r2SCAN+rVV10 run on P-3m1 SnSe2(0001)/C2/c Ta2O5(110) junction finished: work of separation = 0.436 J/m², shortest distance across = 2.83 Å, interface dipole = -0.847 eV
r2SCAN+rVV10 run on Fd-3m HfMo2(110)/Fm-3m TiN(100) junction finished: work of separation = 3.09 J/m², shortest distance across = 2.11 Å, contact potential = 1.25 eV
r2SCAN+rVV10 run on F-43m GaSb(110)/Fm-3m CdF2(110) junction finished: work of separation = 0.716 J/m², shortest distance across = 1.87 Å, interface dipole = 0.738 eV
r2SCAN+rVV10 run on P63/mmc SrCuAs(0001)/R-3c Al2O3(0001) junction finished: work of separation = 1.54 J/m², shortest distance across = 2.42 Å, interface dipole = 0.635 eV
r2SCAN+rVV10 run on Fmmm Rb2P3(111)/F-43m ZnTe(110) junction finished: work of separation = 0.419 J/m², shortest distance across = 2.36 Å, interface dipole = -1.88 eV
r2SCAN+rVV10 run on P4/nmm Ba2OTe(001) on P-1 HfZrO4(001) [baddeleyite (001)] finished: work of separation = 0.862 J/m², shortest distance across = 2.71 Å, interface dipole = -1.26 eV
r2SCAN+rVV10 run on P-3m1 La2O2S(0001)/P6322 BaAl2O4(0001) junction finished: work of separation = 1.57 J/m², shortest distance across = 1.79 Å, interface dipole = -0.108 eV
r2SCAN+rVV10 run on I4/mmm Bi2O2Se(101)/P63/mmc CuScO2(10-10) junction finished: work of separation = 0.458 J/m², shortest distance across = 2.24 Å, interface dipole = -0.400 eV
r2SCAN+rVV10 run on P42/nmc Zn3P2(100)/F-43m BP(110) junction finished: work of separation = 1.46 J/m², shortest distance across = 1.98 Å, interface dipole = -0.602 eV
r2SCAN+rVV10 run on Fm-3m GeTe(111)/F-43m GaAs(111)B junction, lattice match 3 finished: work of separation = 0.947 J/m², shortest distance across = 2.49 Å, interface dipole = -0.252 eV
r2SCAN+rVV10 run on P-3m1 Sc2C(0001)/P63mc CdSe(0001)A junction (remark: this method failed a lab check: work of separation) finished: work of separation = 2.40 J/m²
r2SCAN+rVV10 run on P-31m CdAs2O6(10-10)/Fm-3m Rb2PbCl6(100) junction finished: work of separation = 0.236 J/m², shortest distance across = 2.95 Å, interface dipole = 1.27 eV
r2SCAN+rVV10 run on Pm-3m HoRh(110)/P63/mmc Tl(10-11) junction finished: work of separation = 1.79 J/m², shortest distance across = 2.71 Å, contact potential = 0.170 eV
r2SCAN+rVV10 run on RuAl(110) on top of Zr-terminated SrZrO3(101) (orthorhombic perovskite structure) (remark: this method failed a lab check: a work of adhesion's change between two substrates) finished: work of separation = 1.66 J/m², work of adhesion (at most twice the metal's surface energy) = 1.66 J/m², contact angle = 113 degrees
r2SCAN+rVV10 run on I-42d MgSiAs2(001)/P63/mmc MoTe2(0001) junction, lattice match 2 finished: work of separation = 0.279 J/m², shortest distance across = 3.07 Å, interface dipole = 0.267 eV
r2SCAN+rVV10 run on I-42d AgAlTe2(101)/Pnma GeSe(001) junction finished: work of separation = 0.307 J/m², shortest distance across = 2.54 Å, interface dipole = 0.164 eV
r2SCAN+rVV10 run on Pa-3 MgTe2(100)/Fm-3m PbSe(100) junction finished: work of separation = 0.337 J/m², shortest distance across = 3.24 Å, interface dipole = 0.134 eV
r2SCAN+rVV10 run on I-42d CdGeAs2(100) on Pm-3m BaSnO3(100), fit 2 finished: work of separation = 1.31 J/m², shortest distance across = 1.80 Å, interface dipole = -0.0243 eV
r2SCAN+rVV10 run on P63/m AcCl3(10-10) on R-3c Al2O3(01-12) finished: work of separation = 0.814 J/m², shortest distance across = 2.32 Å, interface dipole = 0.734 eV
r2SCAN+rVV10 run on F-43m BeTe(110)/I-42d CdGeAs2(100) junction finished: work of separation = 0.432 J/m², shortest distance across = 2.13 Å, interface dipole = -0.124 eV
r2SCAN+rVV10 run on Fm-3m Al(100) on Cmcm InBr(010), fit 2 (remark: this method failed a lab check: work of separation) finished: work of separation = 0.461 J/m²
r2SCAN+rVV10 run on I-42d CdSnAs2(110)/F-43m SiC(110) junction finished: work of separation = 1.58 J/m², shortest distance across = 2.24 Å, interface dipole = -0.375 eV
r2SCAN+rVV10 run on Pm-3m LaZn(110) on Fm-3m Cu(100), fit 2 finished: work of separation = 2.53 J/m², shortest distance across = 2.46 Å, contact potential = -1.45 eV
r2SCAN+rVV10 run on C2/m Ti8Se3(001)/Pm-3m CoAl(110) junction finished: work of separation = 3.15 J/m², shortest distance across = 2.18 Å, contact potential = -1.29 eV
r2SCAN+rVV10 run on Pm-3m RuAl(100)/Pnma TiB(001) junction finished: work of separation = 7.49 J/m², shortest distance across = 2.15 Å, contact potential = 0.429 eV
r2SCAN+rVV10 run on P-3m1 CaMg2As2(0001)/C2/c BiVO4(010) junction finished: work of separation = 1.12 J/m², shortest distance across = 1.99 Å, interface dipole = -1.43 eV
r2SCAN+rVV10 run on P63/mmc La(0001) on F-43m ZnS(110) (remark: this method failed a lab check: work of separation) finished: work of separation = 1.78 J/m²
r2SCAN+rVV10 run on Pnma SrZrO3(001)/P-4m2 InGaP2(100) [zincblende (110)] junction finished: work of separation = 1.28 J/m², shortest distance across = 1.89 Å, interface dipole = -1.32 eV
r2SCAN+rVV10 run on P-3m1 SrMg2Bi2(10-11)/Fm-3m PbTe(100) junction finished: work of separation = 0.694 J/m², shortest distance across = 2.84 Å, interface dipole = -0.304 eV
r2SCAN+rVV10 run on Pm-3m ScPt3(100) on Fm-3m CaF2(110), fit 4 (remark: this method failed a lab check: work of separation) finished: work of separation = 0.872 J/m²
r2SCAN+rVV10 run on R3c ZnSnO3(11-20)/P42/mnm NiF2(100) junction finished: work of separation = 2.41 J/m², shortest distance across = 1.93 Å, interface dipole = -0.709 eV
r2SCAN+rVV10 run on P63/mmc Tb(0001)/P63/mmc Mg(0001) junction finished: work of separation = 1.84 J/m², shortest distance across = 3.17 Å, contact potential = -0.525 eV